SevenNet-l3i5 (machine-learned potential) predicts that TlAl2 (P-3m1) (remark: doubtful: it relaxed to a cell whose proportions differ from the given one's by over 8%) has a volume of 21.6 Å³ per atom.
GGA-PBE predicts that Pb₃ZrHf₂O₉ (Pm) (on the lattice of Pb3ZrTi2O9) has a calculated smallest direct gap of 2.638 eV.
PBE+D3(BJ) predicts that Hg₂SeTe (P3m1) has a volume of 32.8 Å³ per atom.
rev-vdW-DF2 gives Ti₄MoC₅ (R-3m) (remark: doubtful: it includes the strain energy of another functional's geometry) an energy of formation of -0.82 eV per atom.
MACE-MPA-0 (machine-learned potential) gives AgCd₂AlTe₄ (P1) a shear modulus (Hill average) of 10.99 GPa, a Young's modulus (Hill average) of 29.79 GPa, a highest zone-centre vibration of the computed cell of 306.3 cm⁻¹, an energy relative to the Pmm2 order of -6.785 meV/atom, a Poisson's ratio (Hill average) of 0.355 and a longitudinal speed of sound in a polycrystal of 3.056 km/s.
GGA-PBE predicts that Mg₂CdCo₃O₆ (P3m1) has a volume of 10.2 Å³ per atom.
GGA-PBE predicts that ScAlN₂ (P4/mmm) (+2% biaxial strain in the (110) plane) has a lattice constant a of 3.075 Å, a lattice constant c of 4.439 Å, a density of 3.957 g/cm³, a mean distance to the nearest neighbour of 2.139 Å, a shortest distance from N to its first shell of neighbours of 2.139 Å and a longest distance from N to its first shell of neighbours of 2.219 Å.
GGA-PBEsol gives ZnCd₅Se₅Te (Cm) a mean distance from the Zn site to its 4 nearest neighbours of 2.478 Å.
vdW-DF-cx gives InB₃Sb₄ (P-43m) a bulk modulus of 78 GPa.
GGA-PBE predicts that ZrMoN₂ (P-3m1) has an energy of formation of -0.84 eV per atom.
RPBE predicts that PbZrO₃ (Amm2) (-1.5% biaxial strain in the (100) plane) has an energy relative to the unstrained cell of 4.709 meV/atom and a mean in-plane stress, positive in tension of -3.044 GPa.
PW91 predicts that a freestanding sheet of GeSb₂S₄ (remark: doubtful) has an ionization potential of 5.11 eV.